DFT results

Crystal & Symmetry & Theory & Result \\
\hline
FrSb$_2$S$_4$ & P-1 & r²SCAN+rVV10 & effective hole mass 7° away from the [110] direction 0.96 m0; effective hole mass 9° away from the [1−1−1] direction 1.4 m0; effective hole mass 8° away from the [1−11] direction 2.7 m0 \\
Li$_2$(OH)I & Pnma & r2SCAN & effective mass of holes in the c direction 2.3 m0; hole effective mass along the b axis 3.3 m0; hole effective mass along [100] 3.6 m0 \\
NaCaCl$_3$ & R-3 & r²SCAN+rVV10 & hole eff. mass (ab plane) 6.7 m0; effective mass of holes in the c direction 1.9 m0 \\
SrGa$_2$Te$_4$ & Cccm & r²SCAN+rVV10 & hole effective mass along the b axis 0.45 m0; hole effective mass along [100] 0.56 m0; effective mass of holes in the c direction 0.92 m0 \\